Calculated properties

Calculations on HfRh5 (space group Cmmm) with hybrid DFT (HSE06) (remark: doubtful: it includes the strain energy of another functional's geometry) yield a ΔE_f of -0.58 eV per atom. With MS-PBEl, we obtain for Si5Ge6C (space group P3m1) a ΔE_f of 0.23 eV per atom.